r2SCAN+rVV10 run on LuYO3 (Pnma, orthorhombic), (100) surface plane (remark: about 0.4 eV more on a face of like energy) finished: semilocal ionisation energy = 5.64 eV, semilocal electron affinity = 0.68 eV
r2SCAN+rVV10 run on TaRhSn (F-43m) finished: energy of the cheapest swap of two unlike atoms = 3.05 eV
r2SCAN run on Nb7Co6 (R-3m, rhombohedral) finished: largest atomic moment = 1.16 μB, magnetisation = 0.00 T, size of the spin polarisation at Fermi level = 0.00 %, lead of parallel spins over the best other order = -15 meV per magnetic atom
r2SCAN run on Ti5Ni2Zn4 (I4/mmm, tetragonal) finished: density = 6.44 g/cm³, energy above competing phases = 73 meV/atom, cohesive energy = 3.77 eV/atom, states at Fermi level = 0.75 per eV per atom